First-principles data

Q: What does r²SCAN give for a Zn atom (bonded to 4 O; 3.41 Å from the defect) at interstitial H (charge -1; as H on metal; nearest metals Zn at 1.6 Å, Zn at 1.7 Å, In at 3.2 Å, In at 3.4 Å and Zn at 3.4 Å) in amorphous InGaZnO4 of low density (5.53 g/cm³) (remark: such values missed their lab check; a learned potential made the glass; usually not the lowest form at this charge)?
A: The C_Q(⁶⁷Zn) is -16.9 MHz and the asymmetry parameter of the nuclear quadrupole interaction is 0.09.